First-principles data

Formula, Space group, Case, Theory, Remark, Result
"Si(111):H with one H on every top-layer Si atom, after uptake of 1.7 HCl per nm²", -, 1.15 nm² cell, r²SCAN+rVV10, "a rebuilt layer, which a real surface needn't reach; from a provisional projection", "mean Si–Si back-bond ICOHP before modification (intact bonds, lifted surface Si bonded to 1 added H) -5.55 eV; modified-surface mean ICOHP for the intact backbonds to Si at a lifted surface Si atom that binds 1 of the introduced H atoms -5.53 eV"
"aqueous conversion of [MoOF2(OH)3]²⁻ (octahedral, doublet) to [MoO2F2(OH)]²⁻ (trigonal bipyramidal, doublet)", -, balanced by liquid water, r²SCAN-D4/SMD//B3LYP-D4 with no outer waters, not checked against measurements, standard Gibbs free energy change at 25 °C 3.6 kJ mol⁻¹
ordered Hf0.5Zr0.5O2, "Pc, No. 7", "O self-interstitial complexed with the H interstitial, polar orthorhombic phase, Hf and Zr in alternate (001) planes, charge -3", r²SCAN, such values missed their lab check, "initial-state O 1s BE shift vs. pristine bulk (one atom, 4.3 Å from defect center) -0.70 eV"
Al(N(CH3)2)2(EtCp) adsorbed on Al/Co-terminated CoAl(110), -, -, rev-vdW-DF2, -, "nearest-neighbour Al_ads–Co_surf distance 2.44 angstrom; shortest bond from adsorbate Al to surface Al 2.62 angstrom; nearest-neighbour C_ads–Co_surf distance 2.05 angstrom; nearest-neighbour C_ads–Al_surf distance 2.30 angstrom; nearest-neighbour N_ads–Co_surf distance 2.13 angstrom; r_max(C–C), adsorbate-internal bonds 1.53 angstrom"
wurtzite-type Al0.67Sc0.33N doped with beryllium on 8.33% of the cation sites and oxygen on 8.33% of the anion sites, -, "stress-free, one quasi-random Al28Sc16Be4N44O4 cell", r²SCAN+rVV10, -, "mean BEC of N perpendicular to c -2.72 e; Z*33(N), mean, with axis 3 along c -2.91 e; mean BEC of O perpendicular to c -2.31 e; Z*33(O), mean, with axis 3 along c -2.46 e"
single iridium adatom on iridium (111) with indium on a quarter of the top-layer lattice sites, -, -, transition-state theory on RPBE with r²SCAN+rVV10's prefactor, not checked against measurements; the added element's arrangement is assumed, site-to-site jump frequency per path along the easiest direction at 25 °C 0.00059 s⁻¹; site-to-site jump frequency per path along the easiest direction at 100 °C 0.70 s⁻¹; site-to-site jump frequency per path along the easiest direction at 250 °C 2300 s⁻¹; site-to-site jump frequency per path along the easiest direction at 400 °C 200000 s⁻¹
gas-phase reaction Te(NMe2)2 + H2O → Te(NMe2)(OH) + HNMe2, -, -, CCSD(T)//PBE0-D3(BJ), not checked against measurements; the barrier from the reactants' complex may be much higher, "ΔH‡ (298 K), one step, relative to separated reactants 38.8 kJ mol⁻¹"
a-SiO2 (4.1 OH/nm²), -, "C atom (in a molecule with no bond to the surface; bonded to 2 H and 2 C; one of 2 alike) of intact adsorbed (benzene)(1,3-cyclohexadiene)ruthenium, coverage 0.69 per nm²", HSE06 ΔSCF on r²SCAN+rVV10 geometries, "its lab check passed, but had no case like this; one small patch, and a learned potential made the glass; the surface is metastable, as it has a lower form", C 1s core-electron binding energy (CEBE) from the adsorbate-free substrate's vacuum level on a scale anchored to one measured line 289.71 eV
SiI(CH3)2 adsorbate on Mo(110), -, -, rev-vdW-DF2, "this method missed its lab check; some starts fell apart, so it may be short-lived", "ΔE_form (ref. CH4(g), SiH4(g), HI(g), H2(g)) -0.44 eV"
pre-reaction complex of the gas-phase protolysis Zn(C2H5)2 + CH3CH(CH3)OH → Zn(CH3CH(CH3)O)(C2H5) + C2H6, -, singlet, PBE0-D3(BJ)//ωB97X-D3(BJ), not checked against measurements, 298 K enthalpy referenced to the isolated reactants -29.1 kJ mol⁻¹
bare Cu(111) surface, -, "bis(ethylcyclopentadienyl)ruthenium adsorbed on a full inhibitor layer of benzenethiol (bound by PhSH → C6H5S* + ½ H2; 5.4 per nm²), less one molecule per cell,, 1.48 nm² cell", r²SCAN+rVV10, -, "shortest H–C distance between the molecule and an inhibitor (H in the molecule, C in the inhibitor) 2.70 angstrom; Δz of the precursor's Ru from the undisturbed layer's top heavy atom, positive above it 3.6 angstrom; adsorbate net charge from Bader analysis 0.00 e"
a-SiCN:H with 39 at.% H (modeled as Si36N22C28H54), -, "reaction Si-C + HCl → Si-Cl + H-C of one molecule with one Si-C bond, at one 1.87 Å bond picked as typical, with the attacked Si bonded to 1 N and 3 C, and the leaving C to 2 H and 2 Si at angles of 105°, 113° and 117° to the bond", r²SCAN+rVV10, this method missed its lab check on reaction energies; the glass is a bond-switching model, "reaction energy ΔE referenced to the isolated molecule and the bare glass, negative if favorable -0.10 eV"
wurtzite-structure Al0.75Sc0.25N with 6.25% cation-site occupancy by hafnium and 2.08% charge-compensating metal-site vacancies, -, "stress-free, one quasi-random Al32Sc12Hf3N48 cell, single domain", r²SCAN, not checked against measurements, stiffness matrix element C11 305 GPa; stiffness matrix element C12 150 GPa; stiffness matrix element C13 125 GPa; stiffness matrix element C33 219 GPa; stiffness matrix element C44 107 GPa
"HfSi(210) surface step from Si2H6* + I* to SiH3SiH2* + HI* (reaction on the Si-terminated slab, bulk cell b < c < a)", -, -, rev-vdW-DF2, this method missed its lab check, "ETS − EIS, with the reactants adsorbed separately as the initial state 1.44 eV"
intermetallic Hf2Co, "Fd-3m, No. 227", r2SCAN structure, r²SCAN + SOC + Boltzmann transport with a constant mean free path, the same calculation in r2SCAN missed its lab check, initial slope dρ_H/dB of the ordinary Hall resistivity at 295 K (negative if electron-like) 0.866 ×10⁻¹⁰ m³/C
reaction WH2Cp2* → WH2(Cp)* + (Cp)* on W(110), -, -, harmonic transition-state theory on rev-vdW-DF2, "this method missed its lab check on barriers; the barrier may be too low, as DFT didn't follow the whole path; the barrier may be far too high, as the path may not begin at the reactant's lowest pose; it probably has a faster way to split", "log10(k1/s⁻¹), forward step, T = 200 °C 8.0; log10(k1/s⁻¹), forward step, T = 300 °C 8.8; log10(k1/s⁻¹), forward step, T = 400 °C 9.4; lg(k_rev/s⁻¹) at 300 °C, site-normalised, unit coverages 5.6; log10 of the probability of reaction per surface impingement from the gas at 300 °C 0.0"